## monoclinic La9Cr2Ti4N18 (space group No. 12)
r2SCAN meta-GGA results
bulk elastic modulus: 148 GPa

## LuMn4Si3 (space group Cmcm)
r2SCAN meta-GGA results
bulk elastic modulus: 106 GPa

## tetragonal Mn2Ir5AlB2 (space group No. 127)
r2SCAN meta-GGA results
bulk elastic modulus: 249 GPa

## NaCa6Mn7Te14 (space group R-3)
r2SCAN meta-GGA results
bulk elastic modulus: 46 GPa

## orthorhombic LiBe4BN4 (space group No. 59)
r2SCAN meta-GGA results
bulk elastic modulus: 214 GPa

## monoclinic TiV2O6 (space group No. 11)
r2SCAN meta-GGA results
bulk elastic modulus: 204 GPa

## tetragonal Fe12Pd4N3 (space group No. 123)
r2SCAN meta-GGA results
bulk elastic modulus: 192 GPa

## tetragonal TaReC (space group No. 129)
r2SCAN meta-GGA results
bulk elastic modulus: 350 GPa

## monoclinic Zn4O2NF (space group No. 11)
r2SCAN meta-GGA results
bulk elastic modulus: 110 GPa

## Heusler Ni2VAl
r2SCAN meta-GGA results
bulk elastic modulus: 201 GPa

## monoclinic YWO4 (space group No. 11)
r2SCAN+U results
bulk elastic modulus: 115 GPa

## Sr7Bi8Ru6O42 (space group P3)
r2SCAN meta-GGA results
bulk elastic modulus: 90 GPa